First-principles data

With r2SCAN, we obtain for a neutral Nb-on-Mo antisite defect in NbMoC2 (P-3m1) (36-atom cell) an average nearest-neighbor outward relaxation at the defect site of 0.024 angstrom and a maximum host-atom displacement of 0.078 angstrom. With PBEsol, we obtain for Nb4CoSi (P4/mcc) an average DOS within approximately ±0.4 eV of the Fermi level of 0.907 states/eV per atom. With PBEsol, we obtain for N substituting for O (4-fold site) in KNaTa2O6 (P4/mmm) (1 in 24) a unit-cell parameter a of 3.970 angstrom, a cell length c of 7.942 angstrom, an average bond length at the dopant site (2 nearest neighbors) of 2.019 angstrom and a change in cell volume per atom of 0.415 %. Calculations on In2Al3As5 (R3m) with PBEsol yield a me* of 0.06 mₑ. Calculations on a 2D form of 3R-NbSe2 (1 layer) with PBE+D3(BJ) (remark: doubtful: the k-mesh, or the interpolation on it, may be too coarse) yield an average DOS within approximately ±0.2 eV of the Fermi level of 0.884 states/eV per atom. Calculations on the (010) surface plane of PdTeSe (P2_1/c) (6.4 Å film) with PBE yield a work function of 4.96 eV. With PBEsol, we obtain for the (110) surface plane of NbWC2 (P4/mmm) (6.6 Å film) an average DOS within approximately ±0.2 eV of the Fermi level of 0.575 states/eV per atom. With r2SCAN, we obtain for the (100) surface of TiW2 (Fmmm) (7.8 Å film) an average DOS within approximately ±0.2 eV of the Fermi level of 0.813 states/eV per atom.